First-principles data

Formula	Space group	Functional	Remark	Energy of mixing from FeCo2Pd3 and FeCo2Pt3 in the P3m1 structure [meV/atom]
Co$_{4}$Fe$_{2}$Pd$_{3}$Pt$_{3}$	Cm	EAM (force field)	doubtful	21.45